[the Bethe-Salpeter equation for an X-ray absorption spectrum (on r2SCAN's bands)] CeAgPO [R-3m]: cross-section at the first peak of the O K edge by the Bethe-Salpeter equation = 1.90 Mb
[the Bethe-Salpeter equation for an X-ray absorption spectrum (on r2SCAN's bands)] CeHf7O16 [P1] (remark: at one of O's 16 sites): cross-section at the first peak of the O K edge by the Bethe-Salpeter equation = 0.88 Mb
[the Bethe-Salpeter equation for an X-ray absorption spectrum (on r2SCAN's bands)] orthorhombic La₂Ti₂O₇ [Cmc2₁] (remark: at one of O's 7 sites): cross-section at the first peak of the O K edge by the Bethe-Salpeter equation = 1.46 Mb
[the Bethe-Salpeter equation for an X-ray absorption spectrum (on r2SCAN's bands)] Pb₃O₂Se [Cmcm]: cross-section at the first peak of the O K edge by the Bethe-Salpeter equation = 1.92 Mb
[the Bethe-Salpeter equation for an X-ray absorption spectrum (on r2SCAN's bands)] Ba₃(AsO₄)₂ [R3̄m]: cross-section at the first peak of the O K edge by the Bethe-Salpeter equation = 2.26 Mb
[the Bethe-Salpeter equation for an X-ray absorption spectrum (on r2SCAN's bands)] Hf₃SnO₈ [P2] (remark: at one of O's 4 sites): cross-section at the first peak of the O K edge by the Bethe-Salpeter equation = 1.90 Mb
[the Bethe-Salpeter equation for an X-ray absorption spectrum (on r2SCAN's bands)] Li₈SiO₆ [P6₃cm]: cross-section at the first peak of the O K edge by the Bethe-Salpeter equation = 3.05 Mb
[the Bethe-Salpeter equation for an X-ray absorption spectrum (on r2SCAN's bands)] BaSrMgWO₆ [F4̄3m]: cross-section at the first peak of the O K edge by the Bethe-Salpeter equation = 1.79 Mb
[the Bethe-Salpeter equation for an X-ray absorption spectrum (on r2SCAN's bands)] Sm3GaO6 [Cmc21] (remark: at one of O's 4 sites): cross-section at the first peak of the O K edge by the Bethe-Salpeter equation = 1.76 Mb
[the Bethe-Salpeter equation for an X-ray absorption spectrum (on r2SCAN's bands)] Sr₃Ge₂O₇ [P2₁/c], element: O (remark: at one of O's 7 sites): cross-section at the first peak of the O K edge by the Bethe-Salpeter equation = 1.61 Mb
[the Bethe-Salpeter equation for an X-ray absorption spectrum (on r2SCAN's bands)] Y4Ga2O9 [P21/c] (remark: at one of O's 9 sites): cross-section at the first peak of the O K edge by the Bethe-Salpeter equation = 1.13 Mb
[the Bethe-Salpeter equation for an X-ray absorption spectrum (on r2SCAN's bands)] LuYO2(O2) [P3m1] (remark: at one of O's 4 sites): cross-section at the first peak of the O K edge by the Bethe-Salpeter equation = 1.27 Mb
[the Bethe-Salpeter equation for an X-ray absorption spectrum (on r2SCAN's bands)] BiBO3 [P21/c], element: O, site: O3 (remark: at one of O's 3 sites): cross-section at the first peak of the O K edge by the Bethe-Salpeter equation = 1.61 Mb
[the Bethe-Salpeter equation for an X-ray absorption spectrum (on r2SCAN's bands)] ZrO₂ [Pca2₁]: cross-section at the first peak of the O K edge by the Bethe-Salpeter equation = 1.72 Mb
[the Bethe-Salpeter equation for an X-ray absorption spectrum (on r2SCAN's bands)] Ca₂Ge₃O₈ [C2/m] (remark: at one of O's 3 sites): cross-section at the first peak of the O K edge by the Bethe-Salpeter equation = 1.61 Mb
[the Bethe-Salpeter equation for an X-ray absorption spectrum (on r2SCAN's bands)] Ba3Te2O9 [P63/mmc] (remark: at one of O's 2 sites): cross-section at the first peak of the O K edge by the Bethe-Salpeter equation = 2.14 Mb